1. clean Ge(001)-2×1, strained by −3.0% in its plane, neutral In atom on Ge's site, 1.20 nm² cell: r2SCAN+rVV10 mean length of the In atom's bonds to the host (in the ninth atomic layer) 2.53 Å